Compound	Symmetry	Theory	Minimum distance from Y to its nearest neighbors [Å]	Maximum distance from Y to its first-shell neighbors [Å]
X2-Y2SiO5	#15	r2SCAN	2.208	2.619